Computed values

r²SCAN gives an interstitial tungsten atom in A-type La$_2$O$_3$ (in the lowest form on its migration path) (remark: not checked against measurements) a lowest principal value of the force dipole tensor at defect charge q = +2, Fermi level at the top of the valence band (positive when it dilates the crystal) of 5.0 eV, an elastic dipole tensor, middle principal component, q = +2, E$_F$ at VBM, positive if the defect expands the lattice of 5.0 eV and a largest elastic dipole eigenvalue at charge +2, Fermi energy at the valence-band maximum (positive if the lattice expands) of 7.5 eV.
HSE06 on r2SCAN geometries gives an O atom (bonded to 2 In and 1 Ga; 3.70 Å from the defect) at interstitial H (charge -1; as a hydroxyl; nearest metals Zn at 2.3 Å, Zn at 2.6 Å, In at 2.9 Å, In at 3.0 Å and In at 3.3 Å) in amorphous InGaZnO4 of low density (5.24 g/cm³) (remark: such values missed their lab check; a learned potential made the glass; metals trap two of the electrons, and in HSE06 such forms are almost never as stable as charge +1) a ¹⁷O C_Q of 4.89 MHz.
RPBE gives Sb on Fe's site in bcc Fe (space group Im-3m) an on-site magnetic moment of the solute of 0.0 μB and a difference in total spin moment between the defective and perfect supercells, M(defect) − M(perfect) of -1.6 μB.
r²SCAN predicts that In-site Ge complexed with added H near the boundary between amorphous Al$_2$O$_3$ and the (001) face of bixbyite In$_2$O$_3$ (3.7 Å into the bixbyite In2O3 from interface 1) (remark: one site in one model; not checked against measurements) has an energy of the passivation reaction (products minus reactants), with the atomic chemical potential set by H$_2$ molecules and E$_F$ at the centre of the gap of bixbyite In$_2$O$_3$ of -0.79 eV.